Simulation summary

a-SiN:H ([H] = 20 at.%, cell composition Si44N62H26), reaction Si-H + HF → Si-F + H2 of one molecule with one Si-H bond, at one 1.47 Å bond picked as typical, with the attacked Si bonded to H at 1.47, N at 1.74, N at 1.75 and N at 1.77 Å, and the leaving H to 1 Si, with the molecule beside it, before it reacts / r²SCAN+rVV10 (remark: the glass is a bond-switching model) / d(Si–H) between the attacked and leaving atoms: 1.47 Å / separation between the Si under attack and the incoming molecule's F: 3.27 Å / interatomic distance between the reacting molecule's F and the migrating H: 0.99 Å / distance between the leaving H and the transferred H: 2.62 Å